We ran HSE06 on CsBiTe2 (space group R3m) and found that its formation energy is -0.68 eV/atom.
We ran TM on TiCo<sub>2</sub>Cu (space group #123) and found that its calculated band gap is 0.00 eV.
When AgIn<sub>3</sub>As<sub>2</sub>Se<sub>2</sub> (space group #115) is calculated with AM05 (remark: doubtful: it includes the strain energy of another functional's geometry), the formation energy is -0.31 eV/atom.
When NiPtAl<sub>4</sub> (space group #59) (2 + 2 superlattice) is calculated with SCAN+rVV10, the formation energy is -0.83 eV/atom.
We ran LDA on ordered Ta<sub>0.25</sub>Nb<sub>0.75</sub>Ni (space group #107) (remark: doubtful: it includes the strain energy of another functional's geometry) and found that its formation energy is -0.17 eV/atom.
When HfRh2AsP (space group P3m1) (1 + 1 superlattice) is calculated with PBEsol, the formation energy is -0.83 eV/atom.
When Cu<sub>4</sub>TiGeSe<sub>3</sub>S<sub>3</sub> (space group #8) (2 + 2 superlattice) is calculated with HSE06, the calculated band gap is 0.82 eV.
We ran WC on Ta3Sb (space group Pm-3n) (remark: doubtful: it includes the strain energy of another functional's geometry) and found that its formation energy is -0.09 eV/atom.
When Cs2CaMgSb2 (space group P-4m2) is calculated with r2SCAN, the bulk modulus is 19 GPa.
When Ca<sub>2</sub>SnPbAsP (space group #99) (1 + 1 superlattice) is calculated with PBEsol, the calculated band gap is 0.00 eV.
We ran HSE06 on SnSb (space group Pmna) (4 + 4 superlattice) and found that its calculated band gap is 0.00 eV. In the lab, SnSb (phase not stated) shows a band gap of 0 eV (a metal, no gap).
We ran r²SCAN+SOC on CaMnO2 (space group P4/mmm) (1 + 1 superlattice) (remark: not the ground state) and found that its largest spin moment on one atom is 4.550 μB and its largest orbital moment on one atom, in size is 0.000 μB.